First-principles data

At the transition-state theory on HSE06-D3(BJ)//r2SCAN+rVV10 level, the reaction Ru(tmm)(CO)3 → Ru(tmm)(CO)2* + CO (Ru(tmm)(CO)3 = tricarbonyl(trimethylenemethane)ruthenium) at a full inhibitor layer of bis(dimethylamino)dimethylsilane (bound by SiMe2(NMe2)2 + H* → SiC4H12N* + C2H7N; 1.7 per nm²), less one molecule per cell, on a-HfO2 with an OH site density of 6.7 sites/nm² (10 Pa gas pressure, 1.19 nm² cell) (remark: not checked against measurements; a spectator ligand has slipped on or left its metal; one patch of a glass that a learned potential made; with estimated vibrations) shows a log10 of the net rate per site in s⁻¹ at 150 °C, for this reaction in the absence of competing ones of -9.0, a log10 of the net rate per site in s⁻¹ at 250 °C, for this reaction in the absence of competing ones of -7.2 and a log10 of the net rate per site in s⁻¹ at 350 °C, for this reaction in the absence of competing ones of -6.0.

According to LAK on r2SCAN geometries, an O atom (bonded to 2 Ga and 1 Zn; 2.98 Å from the defect) at interstitial H (charge -1; as a hydroxyl; nearest metals Zn at 2.4 Å, Zn at 2.5 Å, Zn at 2.6 Å, In at 3.3 Å and Ga at 3.4 Å) in low-density a-InGaZnO4 (ρ = 5.53 g/cm³) (remark: such values missed their lab check; a learned potential made the glass; it may ionize in a larger cell; metals trap two of the electrons, and in HSE06 such forms are almost never as stable as charge +1; includes a lasting rearrangement of the glass) has a nuclear quadrupole coupling constant C_Q of ¹⁷O of 4.23 MHz.